DFT results

At the HSE06 level, natisite-type Li$_2$TiSiO$_5$ shows a calculated least direct gap of 5.65 eV, a density of 3.10 g/cm³ and an energy above competing phases of -12 meV/atom. According to HSE06, Rb$_2$AgTaS$_4$ (Fddd, No. 70) has a calculated least direct gap of 3.32 eV, a calculated band gap with spin-orbit coupling of 3.13 eV, a density of 3.92 g/cm³ and an energy above competing phases of 28 meV/atom. At the HSE06 level, AcRhO$_3$ (Pnma, No. 62) shows a calculated least direct gap of 1.94 eV. According to HSE06, Sr2YRuO6 (P21/c) has a calculated least direct gap of 2.56 eV and a density of 5.65 g/cm³. According to HSE06, CsLa$_3$O$_4$F$_2$ (P$\bar{3}$m1, No. 164) has a calculated least direct gap of 4.53 eV. According to HSE06, Th(AsO$_4$)Cl (Cmcm, No. 63) has a calculated least direct gap of 5.54 eV. At the r²SCAN+U level, Ba$_2$CoRuO$_6$ (P$\bar{3}$m1, No. 164) shows a calculated least direct gap of 1.31 eV. At the r²SCAN+U+rVV10 level, Cr$_2$TaO$_6$ (C2/m, No. 12) shows a calculated least direct gap of 0.31 eV. According to HSE06, CsY2AsS2 (P-3m1) has a calculated least direct gap of 2.26 eV. According to HSE06, BaSr$_2$S$_4$ (Immm, No. 71) has a calculated least direct gap of 3.09 eV. At the PBE level, BeCO$_3$ (Pna2$_1$, No. 33) shows a calculated least direct gap of 5.64 eV. Experiment gives In2Te3 (F-43m) a smallest direct gap of 1.14 eV (298 K). At the HSE06 level, In$_2$Te$_3$ (C2/m, No. 12) shows a calculated least direct gap of 1.30 eV. According to r2SCAN, Ba$_2$MgF$_6$ (P$\bar{3}$m1, No. 164) has a calculated least direct gap of 8.46 eV. According to r²SCAN+rVV10, PbMnCl$_6$ (R$\bar{3}$m, No. 166) has a calculated least direct gap of 1.44 eV. According to r²SCAN+rVV10, SrNiN (Pnma) has a calculated least direct gap of 0.22 eV. At the r2SCAN level, Ce$_2$EuO$_4$ (Fd$\bar{3}$m, No. 227) shows a calculated least direct gap of 0.36 eV. According to r2SCAN, La2V2O3Se2 (I4/mmm) has a calculated least direct gap of 0.94 eV. According to r2SCAN, CsCr(SeO$_4$)$_2$ (P$\bar{3}$, No. 147) has a calculated least direct gap of 2.85 eV. According to r²SCAN+U, Cs$_2$CoGaO$_4$ (C2, No. 5) has a calculated least direct gap of 1.61 eV. At the HSE06 level, SrPbF$_6$ (P4$_2$/mcm, No. 132) shows a calculated least direct gap of 5.48 eV. At the HSE06 level, elpasolite BiNaRb$_2$F$_6$ shows a calculated least direct gap of 6.45 eV, a density of 4.59 g/cm³ and an energy above competing phases of 11 meV/atom. At the HSE06 level, Ba$_3$MoO$_6$ (P2$_1$/c, No. 14) shows a calculated least direct gap of 3.65 eV. According to HSE06, BC$_2$N (R3m, No. 160) has a calculated least direct gap of 7.24 eV. According to HSE06, Zn$_2$BPN$_4$ (I$\bar{4}$, No. 82) has a calculated least direct gap of 4.84 eV. According to r²SCAN+rVV10, NaHSO$_4$ (Cc, No. 9) has a calculated least direct gap of 6.54 eV. At the HSE06 level, Li3Ca2Cu2As3 (P63/mmc) shows a calculated least direct gap of 1.50 eV. According to HSE06, SrCm$_2$O$_4$ (Cmcm, No. 63) has a calculated least direct gap of 3.69 eV. According to HSE06, CsRbGeF$_6$ (F$\bar{4}$3m, No. 216) has a calculated least direct gap of 8.59 eV, a density of 3.77 g/cm³ and an energy above competing phases of 5 meV/atom. At the HSE06 level, KZrF$_5$ (P4/mmm, No. 123) shows a calculated least direct gap of 8.16 eV, a density of 2.72 g/cm³ and an energy above competing phases of 43 meV/atom. At the HSE06 level, PbS$_2$ (I4/mcm, No. 140) shows a calculated least direct gap of 1.34 eV. At the HSE06 level, AgPaSe3 (Cmcm) shows a calculated least direct gap of 0.74 eV. At the HSEsol level, LiNbI$_2$Br$_4$ (C2, No. 5) shows a calculated least direct gap of 1.61 eV, a density of 4.24 g/cm³ and an energy above competing phases of 22 meV/atom.